DFT results

At the DFT-LDA level, CdNiO2 (R-3m, No. 166) shows a mean Fermi velocity of 2.000 10⁵ m/s and a largest spin moment on one atom of 1.476 μB.
According to DFT (PBEsol), Ni3Si (Pm-3m, No. 221) has a mean Fermi velocity of 1.676 10⁵ m/s.
At the WC level, MoN2V (P4/mmm, No. 123) shows a mean Fermi velocity of 4.390 10⁵ m/s.
At the r2SCAN+rVV10 level, β-AgLi (Pm-3m, No. 221) (remark: doubtful) shows a mean Fermi velocity of 10.55 10⁵ m/s.
At the r2SCAN meta-GGA level, Ag (Fm-3m, No. 225) shows a mean Fermi velocity of 14.64 10⁵ m/s.
According to r2SCAN meta-GGA, Cu2SnBi (P-6m2) (remark: doubtful) has a mean Fermi velocity of 8.858 10⁵ m/s.
At the DFT (PBEsol) level, WC-type NV (P-6m2, No. 187) shows a mean Fermi velocity of 2.528 10⁵ m/s.
At the AM05+SOC level, Au (Im-3m) shows a mean Fermi velocity of 13.25 10⁵ m/s.